formula, space group, system, functional, remark, substitution energy [eV]
Hg3SSe2, Cm, "Zn substituting for Hg (next to 1 S and 3 Se), 1 in 18", r2SCAN, -, -1.15
hexagonal WSi2, P6222, "Sb substituting for Si, 1 in 18", r2SCAN+D3(BJ)-ATM, -, 3.57
Bi₅TiLa₃, "P6₃/mcm, No. 193", "Sc replacing La, 1 in 12", r2SCAN, -, 1.56
Al₈Zr₃Y, "P3m1, No. 156", "Na replacing Zr (next to 12 Al, 3 Y and 1 Zr), 1 in 9", PET-OMat-S (machine-learned potential), -, 1.64
cubic zirconium vanadate, "Pa3̄, No. 205", "Fe replacing Zr, 1 in 4", HSE06, -, 9.05
HgZn2SSe2, P3m1, "Al substituting for Hg, 1 in 4", AM05, doubtful: it includes the strain energy of another functional's geometry, -0.72
cadmium stannate (Cd₂SnO₄), "Pbam, No. 55", "Tl replacing Cd, 1 in 8", PBEsol, -, 1.33
Sn₃HfS₄Se₄, "P1, No. 1", "Te replacing S (site 1 of 3), 1 in 12", HSE06+D3(BJ), -, 1.12
ordered Cd₀.₅Zn₀.₅Te, "R3m, No. 160", "Al replacing Zn, 1 in 7", PBEsol, doubtful, 0.76
YSc2N3, P-3m1, "Zr substituting for Sc, 1 in 8", SevenNet-0 (machine-learned potential), -, 0.08
Cu2SnTe3, Cm, "I substituting for Te (next to 3 Cu and 1 Sn), 1 in 15", r2SCAN, -, 0.29
tungsten diphosphide (WP₂), "C2/m, No. 12", "Al replacing W, 1 in 12", PET-OMat-S (machine-learned potential), -, 1.24
PbThRb₂S₄, "P2/m, No. 10", "Sn replacing Pb, 1 in 4", rev-vdW-DF2, doubtful: it includes the strain energy of another functional's geometry, 0.26
L12 Pd3Sn, Pm-3m, "Ga substituting for Sn, 1 in 8", r2SCAN+rVV10, -, 0.32
ordered RbSbS₀.₅Se₁.₅, "P1, No. 1", "Cs replacing Rb (next to 1 S and 5 Se), 1 in 8", r2SCAN, -, 0.00
CrLaP₂O₈, "P3̄, No. 147", "Sn replacing P, 1 in 6", r2SCAN, doubtful, 6.63
Ni₇RhYMg₃, "Cm, No. 8", "Ca replacing Mg (next to 1 Mg, 9 Ni, 3 Rh and 3 Y), 1 in 9", r2SCAN, -, 0.10
HgK₂Rb₂P₂, "R3̄m, No. 166", "Sb replacing P, 1 in 8", AM05, doubtful: it includes the strain energy of another functional's geometry, -0.17
Ti₂CN, "P3m1, No. 156", "Sn replacing Ti (site 1 of 6), 1 in 24", BEEF-vdW, doubtful: it includes the strain energy of another functional's geometry, 6.41
RbKSr2I6, R3, "Te substituting for I (site 1 of 2), 1 in 18", MACE-MPA-0+D3(BJ) (machine-learned potential), -, 2.19
Rh₆ScP₄, "P6̄, No. 174", "Pt replacing Rh (11-fold site), 1 in 18", HSE06, -, 0.70
CuCo₅Ti₆, "Immm, No. 71", "Pt replacing Co (site 2 of 3), 1 in 10", MACE-MPA-0 (machine-learned potential), -, -0.82
Fe₂SrNAs, "Cmcm, No. 63", "Ni replacing As, 1 in 6", r2SCAN+rVV10, doubtful: it includes the strain energy of another functional's geometry, -2.21
Sr8Bi4OF2, I4/mmm, "Ge substituting for Bi (14-fold site), 1 in 8", r2SCAN, -, 2.07